First-principles data

Within DFT-LDA, a SnSSe/ZrS$_2$ van der Waals bilayer midway between AbC AcB and AbC BaC stacking, upper SnSSe layer with Se facing ZrS$_2$, S facing vacuum and Sn in between (stacking written from the bottom layer up, anion sites capitalized, lattice mismatch fully accommodated by strain) (remark: not checked against measurements) is found to have an energy relative to AbC AcB stacking of 24.84 meV per unit cell, an interlayer spacing between the facing atomic planes of 2.973 Å and an electrostatic potential step (vacuum above minus below) of -179.0 mV.
Within optB88-vdW//rev-vdW-DF2, CH$_3$CH$_2$O on MeCp-covered Ir(111) (MeCp coverage 1.9 nm⁻²) (lateral cell area: 1.61 nm²) (remark: the same calculation in rev-vdW-DF2 missed its lab check on clean surfaces) is found to have a formation energy (against CH4(g), H2O(g) and H2(g)) of 1.43 eV.
Within HSE06 on r2SCAN+rVV10 geometries, polar orthorhombic (Pca21) HfO$_2$ with Nd on 6.25% of the cation sites and compensating vacancies on 1.56% of the O sites ((001) layer under equibiaxial strain of 0%, one Hf$_{30}$Nd$_2$O$_{63}$ special quasi-random cell, domain-wall-free polarization reversal through the tetragonal phase) (remark: not checked against measurements; the tetragonal structure is distorted) is found to have a switching barrier of 60.6 meV per formula unit.
The Ba$_{Hf}$–W$_{Hf}$ center in monoclinic hafnium oxide (charge -1, spin 1/2, about C1 symmetry, nucleus: Hf with 7 O at 2.06 to 2.19 Å, 3.24 Å from the atom with the most spin) was studied in r2SCAN on HSE06 geometries, where its net spin on the atom (in its Voronoi cell) equals 0.005 electrons.
Within r2SCAN molecular dynamics, one impact of a neutral 25 eV Ne atom on Si0.5Ge0.5(100)-(2×1), with one Cl on each dimer atom (incident along the normal, aimed at a point 0.1 Å from the highest Si atom, on a line that passes 0.64 Å from Cl 1.9 Å above the top and 0.10 Å from Si at the top, slab at 0 K, depths below the host's highest atom, negative above it) (remark: one trajectory, not a mean) is found to have a kinetic energy of the slab (at 0.8 fs) of 0.00 eV, a kinetic energy of the slab (at 5 fs) of 0.00 eV, a kinetic energy of the slab (at 9.3 fs) of 0.02 eV, a kinetic energy of the slab (at 14 fs) of 1.21 eV, a kinetic energy of the slab (at 16.5 fs) of 4.33 eV and a kinetic energy of the slab (at 22.2 fs) of 12.59 eV.
An O atom (of a hydroxyl; neighbours Zn at 2.07 Å (which has 4 O), Zn at 2.07 Å (4 O), Zn at 2.07 Å (4 O); H at 0.987 Å; 0.99 Å from the defect) at interstitial H (charge +1; as a hydroxyl; nearest metals Zn at 2.3 Å, Zn at 2.3 Å, Zn at 2.6 Å, Zn at 2.9 Å and In at 3.0 Å) in amorphous In-Zn oxide (In:Zn = 1:1) (1 eV broadening, energy scale calibrated to ZnO's measured peak) was studied in r2SCAN with a full core hole (remark: such values missed their lab check; a learned potential made the glass), where its onset of the O K-edge absorption (where the cross-section reaches 0.25 Mb) equals 533.68 eV, its centroid of the O K-edge absorption (over 528 to 548 eV) equals 539.36 eV, its peak energy of the O K-edge absorption (1st of 2 peaks) equals 538.0 eV and its peak energy of the O K-edge absorption (2nd of 2 peaks) equals 544.0 eV.
The Na$_{Mg}$–Ti$_{Mg}$ center in magnesium oxide (charge -1, spin 1, approx. C2v) was studied in DD-PBE0 on HSE06 geometries, where its net spin on all the Mg atoms equals 0.06 electrons, its net spin on all the Na atoms equals 0.00 electrons, its net spin on all the O atoms equals 0.25 electrons and its net spin on all the Ti atoms equals 1.69 electrons.
A Cu$_{Al}$ center in rhombohedral lanthanum aluminate (space group R$\bar{3}$c) (overall spin moment 0 μB when the defect charge is +2, 1 μB when it is +1) was studied in HSE06 + one-dimensional multiphonon theory (remark: the spin is unsure; a lower electronic state was found; such values missed their lab check badly, and real capture can be far faster), where its direct multiphonon capture cross-section at 300 K (hole capture at charge +1) equals 3.1e-19 cm², its direct multiphonon capture cross-section at 150 K (hole capture at charge +1) equals 2.3e-20 cm², its direct multiphonon capture cross-section at 450 K (hole capture at charge +1) equals 1.2e-18 cm², its direct multiphonon capture coefficient at 300 K (hole capture at charge +1) equals 2.2e-12 cm³/s and its activation energy of the capture cross-section near 300 K (hole capture at charge +1) equals 0.10 eV.
O interstitial near the amorphous Al$_2$O$_3$/amorphous InGa$_3$Zn$_2$O$_8$ interface (a-Al$_2$O$_3$ side, 2.4 Å from interface 1, nearest neighbors 3 Al and 1 O (q = 0), 4 Al (q = -2)) was studied in HSE (remark: one site in one model), where its net spin moment (charge state -1) equals 1 μB, its length of the O atom's shortest bond, to Al (charge state -1) equals 1.827 Å, its intrinsic atomic orbital (IAO) charge of the O atom (charge state -1) equals -0.56 e and its largest Hirshfeld spin of one atom, on O (charge state -1) equals 0.66 μB.
A Ga atom (bonded to 4 O; 3.62 Å from the defect) at an O vacancy holding two H (charge 0; as two H on metals; the missing O was bonded to 1 Ga and 3 Zn; nearest metals Ga at 1.8 Å, Zn at 2.1 Å, Zn at 2.2 Å, Zn at 3.1 Å and Zn at 3.2 Å) in Ga-Zn-O in the amorphous phase (Ga:Zn at. ratio 1:2) was studied in HSE06 on r2SCAN geometries (remark: such values missed their lab check; a learned potential made the glass; includes a lasting rearrangement of the glass), where its quadrupole coupling C_Q of ⁷¹Ga equals 11.8 MHz.
the reaction Sc(Me-amd)Cp2(g) + 25/4 [AlH(CH3)2]2(g) → Al3Sc(s) + 2 AlCp(g) + 15/2 Al(CH3)3(g) + C2H4(g) + 2 HCN(g) + 13/2 H2(g) + 5/2 CH4(g) (Me-amd: N,N'-dimethylacetamidinate) was studied in RPBE//rev-vdW-DF2 (remark: this method missed its lab check, putting depositions too far uphill), where its electronic reaction energy equals 8.03 eV, its reaction free energy with each gas at 1 bar (200 °C) equals -2.27 eV, its reaction free energy with each gas at 1 bar (300 °C) equals -4.21 eV and its reaction free energy with each gas at 1 bar (400 °C) equals -6.15 eV.
The Be$_{Ga}$–F$_{N}$ center in gallium nitride (charge -1, atom: F with 1 Be at 1.63 Å and 1 Ga at 1.97 Å, part of the defect) was studied in PBEsol ΔSCF on r2SCAN geometries (remark: such values missed their lab check, which had only other elements), where its core-level F 1s binding-energy shift (relative to F on N's site at charge +2) equals -2.37 eV.